{"formula": "lutetium(III) chloride", "sg": "#167", "xc": "r²SCAN0", "calculated band gap [eV]": 7.30}